DFT-PBEsol predicts that tetragonal LaCoAgSi2 (#119) has a near-Fermi-level density of states (DOS, window half-width ≈ 0.2 eV) of 0.736 states/eV per atom, a spin polarization near EF of -41.30 % and a largest atomic spin magnetic moment of 0.922 μB.